Relaxed structures from a DFT study of the reaction O-H* + Zr(NMe2)4 → O-Zr(NMe2)3* + HNMe2 (first ligand exchange) on amorphous InGaZnO4 with 6.9 OH per nm²

They can include metastable forms, forms that only their symmetry keeps from distorting, and reference structures, such as a clean host or a free molecule. Many lattices were held, and may come from another functional. Learned potentials proposed many of the starting structures, and made any amorphous part.

A slab (6 C, 12 Ga, 31 H, 12 In, 3 N, 55 O, 12 Zn and 1 Zr atoms), relaxed in r2SCAN+rVV10 with the first 49 atoms held:
132
Lattice="10.829 0 0 0.3179 10.7511 0 0 0 30" pbc="T T F"
H 6.159 1.301 6.038
H 9.985 6.903 6
O 6.706 1.677 6.732
H 1.831 8.44 6.737
O 10.09 6.826 6.95
O 8.868 9.608 7.05
H 6.772 5.285 7.134
O 2.513 8.651 7.381
H 3.297 10.146 7.561
Zn 3.717 7.121 7.902
Zn 6.086 3.032 8.03
O 6.423 4.947 7.963
O 2.601 5.678 8.016
In 7.698 0.346 8.124
Zn 0.766 6.134 8.088
Ga 9.493 8.29 8.071
O 3.888 10.652 8.162
O 5.386 7.717 8.442
O 4.489 2.702 9.114
O 0.259 7.92 9.051
O 1.716 3.176 9.243
Zn 1.709 9.127 9.236
Ga 4.83 9.322 9.173
O 7.258 2.042 9.269
In 2.622 1.39 9.402
H 9.552 5.044 9.396
O 10.501 5.272 9.447
O 6.345 10.305 9.376
O 8.415 7.617 9.45
In 3.377 4.463 9.578
In 6.727 6.307 9.645
O 9.246 10.389 9.787
O 0.994 0.127 9.881
O 3.435 8.629 10.243
In 5.629 1.426 10.6
O 8.09 4.944 10.619
O 4.987 5.459 10.582
Ga 10.218 0.599 10.681
O 9.913 2.411 10.734
Zn 8.079 2.971 10.749
In 10.23 7.105 10.838
In 7.68 9.351 10.783
In 0.573 3.853 10.89
O 3.678 0.929 11.12
O 2.184 5.177 11.183
Zn 4.381 7.154 11.381
O 6.287 7.765 11.385
O 6.467 2.804 11.964
Zn 2.419 8.977 11.968
O 0.564 8.511 11.879
O 6.574 0.067 11.98
O 1.538 2.364 12.126
O 10.398 5.534 12.218
Zn 5.66 4.569 12.31
Ga 8.673 4.968 12.446
O 9.952 0.347 12.529
O 8.772 8.311 12.459
Ga 2.892 1.189 12.872
O 3.309 7.318 12.908
Ga 7.119 7.537 13.064
Ga 10.287 9.338 13.103
O 8.897 3.301 13.238
O 7.176 5.708 13.235
In 2.303 5.421 13.287
O 3.067 10.096 13.33
In 10.75 2.181 13.461
In 6.543 1.265 13.605
O 4.275 4.628 13.709
O 4.449 1.658 13.879
O 6.023 8.423 14.226
Zn 4.113 8.61 14.163
O 1.631 1.316 14.457
O 0.937 4.052 14.54
Ga 4.72 3.23 14.804
O 1.345 6.566 14.829
O 10.826 9.611 14.848
O 7.459 0.024 15.033
O 6.591 2.924 15.047
Ga 8.396 3.354 15.055
Zn 1.915 10.274 15.205
H 1.874 7.26 15.281
O 9.746 2.098 15.471
Ga 7.033 9.195 15.591
Zn 9.246 0.285 15.742
O 9.077 4.914 15.693
H 6.083 6.322 15.666
O 8.416 7.976 15.691
Ga 0.19 5.345 15.772
O 2.933 8.666 15.753
In 1.465 2.517 16.115
O 3.591 3.143 16.302
Zn 10.313 8.416 16.295
O 6.418 6.2 16.565
H 3.393 8.76 16.599
Ga 8.427 6.372 16.681
H 3.653 3.907 16.892
H 3.878 5.885 16.945
O 1.409 0.624 17.028
O 10.383 6.668 16.957
O 5.969 9.14 17.058
O 0.9 4.205 17.217
O 10.013 10.081 17.401
H 0.612 0.361 17.517
H 2.351 6.506 17.593
C 3.33 6.087 17.875
H 0.378 4.216 18.024
H 9.334 10.035 18.082
H 6.854 4.525 18.302
Zr 5.993 7.629 18.268
H 3.115 5.131 18.387
N 7.924 6.329 18.61
N 4.077 6.988 18.725
H 8.512 4.291 18.896
C 7.619 4.933 18.968
H 6.792 10.592 19.018
H 9.181 7.883 19.301
H 9.898 6.276 19.401
C 8.961 6.835 19.516
H 2.328 7.895 19.501
C 3.259 7.414 19.846
H 7.258 4.867 20.004
N 6.426 8.756 19.952
C 6.861 10.134 20.008
H 7.901 10.223 20.375
H 2.964 6.56 20.479
H 3.798 8.131 20.467
H 8.628 6.76 20.557
H 6.237 10.727 20.697
H 6.15 7.088 21.212
C 6.428 8.15 21.265
H 7.412 8.214 21.757
H 5.702 8.639 21.937

A slab (6 C, 12 Ga, 31 H, 12 In, 3 N, 55 O, 12 Zn and 1 Zr atoms), relaxed in r2SCAN+rVV10 with the first 49 atoms held:
132
Lattice="10.829 0 0 0.3179 10.7511 0 0 0 30" pbc="T T F"
H 6.159 1.301 6.038
H 9.985 6.903 6
O 6.706 1.677 6.732
H 1.832 8.44 6.737
O 10.09 6.826 6.95
O 8.868 9.608 7.05
H 6.772 5.285 7.134
O 2.513 8.651 7.381
H 3.297 10.146 7.561
Zn 3.717 7.121 7.902
Zn 6.086 3.032 8.03
O 6.423 4.947 7.963
O 2.601 5.678 8.016
In 7.698 0.346 8.124
Zn 0.766 6.134 8.088
Ga 9.493 8.29 8.071
O 3.888 10.652 8.162
O 5.386 7.717 8.442
O 4.489 2.702 9.114
O 0.259 7.92 9.051
O 1.716 3.176 9.243
Zn 1.709 9.127 9.236
Ga 4.83 9.322 9.173
O 7.258 2.042 9.269
In 2.622 1.39 9.402
H 9.552 5.044 9.396
O 10.501 5.272 9.447
O 8.415 7.617 9.45
O 6.345 10.305 9.376
In 3.377 4.463 9.578
In 6.727 6.307 9.645
O 9.246 10.39 9.787
O 0.994 0.127 9.881
O 3.435 8.628 10.243
In 5.629 1.426 10.6
O 8.09 4.944 10.619
O 4.987 5.459 10.582
Ga 10.218 0.599 10.681
O 9.913 2.411 10.734
Zn 8.079 2.971 10.749
In 10.23 7.105 10.838
In 7.68 9.351 10.783
In 0.573 3.853 10.89
O 3.678 0.929 11.12
O 2.184 5.177 11.183
Zn 4.381 7.154 11.381
O 6.286 7.765 11.385
O 6.467 2.804 11.964
Zn 2.419 8.978 11.968
O 0.564 8.562 11.769
O 6.585 0.078 12.002
O 10.43 5.555 12.224
O 1.512 2.356 12.256
Zn 5.694 4.585 12.281
Ga 8.701 4.994 12.436
O 8.768 8.297 12.435
O 9.963 0.337 12.549
Ga 2.917 1.232 12.859
O 3.265 7.338 12.892
Ga 7.115 7.551 13.082
Ga 10.289 9.305 13.067
O 8.91 3.316 13.194
O 7.192 5.721 13.221
In 2.286 5.424 13.304
O 3.071 10.151 13.282
In 6.536 1.301 13.617
In 10.713 2.123 13.591
O 4.27 4.661 13.629
O 4.421 1.711 13.917
O 5.997 8.486 14.185
Zn 4.094 8.57 14.155
O 0.927 4.098 14.552
O 1.565 1.268 14.714
O 11.046 9.186 14.69
Ga 4.752 3.326 14.764
Zn 1.862 10.126 14.906
O 6.601 3.03 14.994
Ga 8.398 3.51 14.997
O 1.676 6.419 15.118
O 7.238 0.149 15.224
H 1.97 7.293 15.432
O 9.627 2.198 15.505
O 9.125 5.106 15.502
O 8.334 8.125 15.644
Ga 6.886 9.24 15.627
Ga 0.217 5.456 15.844
O 3.053 8.831 15.803
In 1.587 2.723 16.139
O 3.688 3.334 16.319
Zn 8.631 0.779 16.386
Zn 10.228 8.69 16.354
H 3.725 9.023 16.481
Ga 8.507 6.523 16.558
H 3.745 4.157 16.822
O 10.317 6.844 16.956
O 5.678 9.132 17.007
H 1.603 0.425 17.338
O 0.861 4.323 17.265
O 10.207 10.318 17.34
H 6.986 3.253 17.517
O 7.109 6.076 17.6
H 5.798 9.845 17.643
O 1.342 1.273 17.723
H 6.54 6.849 17.716
H 8.694 3.653 17.812
H 0.337 4.064 18.048
N 8.189 1.647 18.233
C 7.844 3.068 18.178
H 6.152 1.048 18.268
C 7.086 0.901 18.839
Zr 10.253 0.986 18.758
H 7.635 10.581 18.87
H 7.577 3.469 19.165
H 9.506 8.942 19.328
H 2.212 2.952 19.353
N 0.162 2.728 19.732
H 6.887 1.232 19.87
H 1.444 4.408 20.024
C 1.451 3.307 20.052
C 9.946 9.137 20.309
N 10.536 10.465 20.357
H 10.699 8.356 20.495
H 9.067 2.548 20.602
H 9.69 4.202 20.579
C 9.986 3.148 20.698
H 1.768 3.019 21.069
H 9.161 9.027 21.074
C 0.337 10.703 21.643
H 0.52 0.922 21.656
H 10.338 3.016 21.733
H 1.088 9.929 21.864
H 10.431 10.683 22.463

A slab (6 C, 12 Ga, 31 H, 12 In, 3 N, 55 O, 12 Zn and 1 Zr atoms), relaxed in r2SCAN+rVV10 with the first 49 atoms held:
132
Lattice="10.829 0 0 0.3179 10.7511 0 0 0 30" pbc="T T F"
H 6.159 1.301 6.038
H 9.985 6.903 6
O 6.706 1.677 6.732
H 1.831 8.44 6.737
O 10.09 6.826 6.95
O 8.868 9.608 7.05
H 6.772 5.285 7.134
O 2.513 8.651 7.381
H 3.297 10.146 7.561
Zn 3.717 7.121 7.902
Zn 6.086 3.032 8.03
O 6.423 4.947 7.963
O 2.601 5.678 8.016
In 7.698 0.346 8.124
Zn 0.766 6.134 8.088
Ga 9.493 8.29 8.071
O 3.888 10.652 8.162
O 5.386 7.717 8.442
O 4.489 2.702 9.114
O 0.259 7.92 9.051
O 1.716 3.176 9.243
Zn 1.709 9.127 9.236
Ga 4.83 9.322 9.173
O 7.258 2.042 9.269
In 2.622 1.39 9.402
H 9.552 5.044 9.396
O 10.501 5.272 9.447
O 6.345 10.305 9.376
O 8.415 7.617 9.45
In 3.377 4.463 9.578
In 6.727 6.307 9.645
O 9.246 10.389 9.787
O 0.994 0.127 9.881
O 3.435 8.629 10.243
In 5.629 1.426 10.6
O 8.09 4.944 10.619
O 4.987 5.459 10.582
Ga 10.218 0.599 10.681
O 9.913 2.411 10.734
Zn 8.079 2.971 10.749
In 10.23 7.105 10.838
In 7.68 9.351 10.783
In 0.573 3.853 10.89
O 3.678 0.929 11.12
O 2.184 5.177 11.183
Zn 4.381 7.154 11.381
O 6.287 7.765 11.385
O 6.467 2.804 11.964
Zn 2.419 8.977 11.968
O 0.551 8.525 11.88
O 6.557 0.054 11.989
O 1.543 2.353 12.131
O 10.405 5.536 12.206
Zn 5.662 4.557 12.292
Ga 8.679 4.986 12.434
O 9.954 0.34 12.536
O 8.752 8.307 12.496
Ga 2.896 1.198 12.896
O 3.318 7.328 12.911
Ga 7.084 7.538 13.062
Ga 10.279 9.333 13.124
O 8.921 3.307 13.191
O 7.171 5.708 13.218
In 2.323 5.43 13.268
O 3.045 10.113 13.33
In 10.758 2.166 13.462
In 6.52 1.228 13.627
O 4.293 4.647 13.701
O 4.443 1.688 13.919
Zn 4.085 8.628 14.187
O 6.003 8.341 14.292
O 1.616 1.338 14.511
O 0.988 4.066 14.501
O 1.161 6.643 14.629
Ga 4.762 3.282 14.832
O 10.719 9.582 14.903
O 6.631 2.883 15.029
Ga 8.409 3.408 14.991
H 1.656 7.314 15.143
O 7.735 10.682 15.051
Zn 1.831 10.305 15.261
H 5.881 5.951 15.397
O 9.707 2.133 15.455
O 9.087 5.084 15.453
Ga 10.976 5.362 15.628
Zn 9.186 0.325 15.745
O 2.852 8.695 15.727
Ga 6.904 9.166 15.703
O 8.207 7.901 16.104
In 1.445 2.606 16.154
O 6.187 5.59 16.24
O 3.59 3.229 16.314
Zn 10.103 8.438 16.401
Ga 7.921 6.123 16.539
H 3.364 8.787 16.544
H 3.707 4.009 16.876
H 2.733 6.107 16.996
O 10.808 6.805 17.008
O 5.619 9.447 16.966
O 1.363 0.698 17.066
H 5.485 10.387 17.128
O 0.546 4.17 17.213
O 9.889 10.131 17.443
H 0.588 0.469 17.599
H 8.765 3.519 17.799
C 3.178 6.194 17.993
H 3.671 7.179 18.039
H 4.005 5.463 18.082
H 9.17 10.107 18.082
N 8.472 5.56 18.302
H 7.11 3.894 18.351
C 8.176 4.131 18.494
Zr 0.201 5.599 18.605
N 2.194 6.019 19.041
H 6.608 6.168 19.158
H 7.889 7.394 19.181
C 7.689 6.323 19.287
H 8.445 3.831 19.519
H 10.533 7.71 19.956
H 7.96 6.018 20.305
C 2.831 6.2 20.33
H 3.252 7.214 20.437
H 3.67 5.496 20.462
N 10.512 5.703 20.606
C 10.41 7.116 20.885
H 2.121 6.03 21.139
H 9.434 7.408 21.305
H 10.492 3.822 21.517
H 0.367 7.471 21.572
C 10.372 4.879 21.775
H 9.384 4.994 22.252
H 0.296 5.121 22.546
